Crystal & Symmetry & Case & Theory & Lattice strain Δd/d$_{0}$ of the (0001) planes [%] \\
\hline
ordered InP$_{0.6}$As$_{0.4}$ & R3m & under biaxial strain of +2.4% in the (0001) plane & PBEsol & -1.408 \\
Al4GaN5 & R3m & -0.8% biaxial strain in the (0001) plane & PBEsol & 0.312 \\